Computed values

* BaCdO2 [Pnma]: TASK calculated excess of the least direct gap over the band gap in TASK 0.08 eV
* Li2RaSnS4 [I-42m]: TASK calculated excess of the least direct gap over the band gap in TASK 0.00 eV
* AgAlBe3O5 [R3m]: TASK calculated excess of the least direct gap over the band gap in TASK 1.03 eV
* ordered Ba0.5Sr0.5ZrO3 [Imm2]: TASK calculated excess of the least direct gap over the band gap in TASK 0.07 eV
* wurtsalt N2ZnZr: TASK calculated excess of the least direct gap over the band gap in TASK 0.65 eV
* Li2O2Zn [P2_1/m]: TASK calculated excess of the least direct gap over the band gap in TASK 0.29 eV
* AgAlO2 [P63/mmc]: TASK calculated excess of the least direct gap over the band gap in TASK 1.11 eV
* Ag2Br4Pd [P2_1/c]: TASK calculated excess of the least direct gap over the band gap in TASK 0.03 eV
* F6GaLiRb2 [Fm-3m]: TASK calculated excess of the least direct gap over the band gap in TASK 0.00 eV
* GaClF2 [C2/m]: TASK calculated excess of the least direct gap over the band gap in TASK 0.22 eV
* Ag4O4S [I-4]: TASK calculated excess of the least direct gap over the band gap in TASK 0.02 eV
* vacancy-ordered double perovskite Cs2I6Pt: TASK calculated excess of the least direct gap over the band gap in TASK 0.03 eV
* Ag4Al2O10Si3 [Pmm2]: TASK calculated excess of the least direct gap over the band gap in TASK 0.15 eV
* Ba3In2O9U [P-3m1]: TASK calculated excess of the least direct gap over the band gap in TASK 0.03 eV
* As2GeZn [Pm]: TASK calculated excess of the least direct gap over the band gap in TASK 0.00 eV
* Rb3Sb7 [P6_3mc]: TASK calculated excess of the least direct gap over the band gap in TASK 0.00 eV
* Ag2S [Cmcm]: TASK calculated excess of the least direct gap over the band gap in TASK 0.31 eV
* BO3Tl3 [P6_3/m]: TASK calculated excess of the least direct gap over the band gap in TASK 0.02 eV
* cubic double perovskite MgO6Sr2Te: TASK calculated excess of the least direct gap over the band gap in TASK 0.00 eV
* AgTe2Tm [P3m1]: TASK (remark: 4f levels left out) calculated excess of the least direct gap over the band gap in TASK 0.70 eV
* KNaThF6 [P-3]: TASK calculated excess of the least direct gap over the band gap in TASK 0.04 eV
* AgBiTe2 [R-3m]: TASK calculated excess of the least direct gap over the band gap in TASK 1.32 eV
* Cl4Na2Zn [Fd-3m]: TASK calculated excess of the least direct gap over the band gap in TASK 0.00 eV
* Li4S4Sn [I4_1]: TASK calculated excess of the least direct gap over the band gap in TASK 0.00 eV
* PtS2Se2Zr [P-3m1]: TASK calculated excess of the least direct gap over the band gap in TASK 0.49 eV
* Li2HgS2 [I4/mmm]: TASK calculated excess of the least direct gap over the band gap in TASK 0.11 eV
* Ag2ReO4 [P3m1]: TASK calculated excess of the least direct gap over the band gap in TASK 0.18 eV
* Ag6Al2Ge2O9 [P1]: TASK calculated excess of the least direct gap over the band gap in TASK 0.12 eV
* Li3S4Ta [P4_2/nmc]: TASK calculated excess of the least direct gap over the band gap in TASK 0.00 eV
* AgCO2 [P2_1/c]: TASK calculated excess of the least direct gap over the band gap in TASK 0.06 eV
* F6K2NaY [P2_1/c]: TASK calculated excess of the least direct gap over the band gap in TASK 0.02 eV
* CCdN2 [R-3m]: TASK calculated excess of the least direct gap over the band gap in TASK 0.64 eV